r²SCAN+rVV10 run on InMe3 adsorbed on fluorinated MgO(111), with 13.1 bridging F per nm², non-dissociative adsorption, θ = 1.09 nm⁻² finished: net Bader charge on the adsorbate = 0.02 e, vacuum level shift on adsorption = 0.18 eV